crystal, space group, experimental value, theory, remark, result
iron diphosphide, I4/mcm, -, GGA-PBEsol, without LO-TO splitting, highest zone-center phonon 412 cm⁻¹
CaNi2PdZn2, P-3m1, -, HSE, -, bulk modulus 79 GPa
PdSn, Pnma, "band gap 0 eV (B31, a metal, no gap)", HSE, -, theoretical band gap 0.00 eV
In4S4TeSe, Imm2, -, PET-OMAD-S (machine-learned potential), -, formation energy -0.48 eV per atom
BaRhAsO6, P312, -, DFT-LDA, -, largest spin moment on one atom 0.990 μB
Pb2Sn2CdTe5, P3m1, -, BLYP, -, electron effective mass 0.20 electron masses
Mo2Ni4Al3Ga3, I4/mmm, -, r²SCAN+rVV10, -, formation energy -0.36 eV per atom
Sr2Zn4InGaGe2, Amm2, -, GGA-PBEsol, without LO-TO splitting, highest zone-center phonon 230 cm⁻¹
Sc2MoC2, C2/c, -, GGA-PBEsol, -, formation energy -0.54 eV per atom
Nb2Ta2GeSi, P4mm, -, BEEF-vdW, -, theoretical band gap 0.00 eV
ordered Rb0.6Na0.4I, Immm, -, GGA-PBEsol, -, electron effective mass 0.29 electron masses
Ba2TlVO6, I4/m, -, HLE17, -, electron effective mass 0.34 electron masses
Hg4SSeTe2, Amm2, -, OFR2, -, formation energy -0.17 eV per atom
NbRuCo2, P4/mmm, -, r²SCAN, -, density of states within about 0.2 eV of the Fermi level 0.911 states/eV per atom; mean Fermi velocity 3.512 10⁵ m/s; shear modulus (Hill average) 135.0 GPa; Young's modulus (Hill average) 346.5 GPa; elastic constant C11 382.7 GPa; elastic constant C12 239.1 GPa
Na4Au2PAs, Amm2, -, LDA (VWN), -, theoretical smallest direct gap 0.214 eV
Cu2TeI3Br3, P1, -, PET-OMat-S+D3(BJ) (machine-learned potential), -, volume 30.7 Å³ per atom